Compound & Symmetry & Functional & Remark & Result \\
\hline
monoclinic CsBa2Pb3F11 & Cm & r2SCAN meta-GGA & - & theoretical density 5.86 g/cm3; E_hull (compound itself excluded from the hull) 25 meV per atom; cohesion energy 4.50 eV per atom \\
(Na, Sb)-codoped SnS (10^19 and 10^20.4 cm⁻³, respectively) grown at 700 °C with anion share 1 under a hydrogen partial pressure of 10^−2.5 bar and post-annealed at 275 °C & - & VASP (PBEsol with hybrid band edges) & hydrogen from H2 or its compound with the anion, whichever gives it the lower chemical potential & common logarithm of the number of holes per cubic centimeter 19.65; acceptor binding energy 0.00140 eV; log₁₀ solid solubility (cm⁻³) 20.74; dopant supersaturation -0.0882 eV \\
PbTaF7 & P21/m & r2SCAN meta-GGA & - & heat of formation -3.25 eV per atom \\
tetragonal Ni9Sn2Te2 & I4mm & r2SCAN meta-GGA & - & magnetic moment per atom 0.00 μ_B/atom \\